MgMoB₄ (P6/mmm, hexagonal) by r²SCAN → V/N 9.0 Å³ per atom